MnNi6Ge (P4/mmm)
functional: phonons alone in PBEsol, with the spins held in order, at 300 K
phonon-limited mean free path of electrons at 300 K: 15.7 nm
phonon-limited resistivity at 300 K: 9.56 μΩ cm